DFT results

DFT (PBEsol) predicts that FrLuS2 in P63/mmc has a lowest optical phonon frequency at Γ (imaginary shown as negative) of 35.40 cm-1. SevenNet-l3i5 (machine-learned potential) gives Fe3Ir in R-3m a lowest optical phonon frequency at Γ (imaginary shown as negative) of -119.0 cm-1.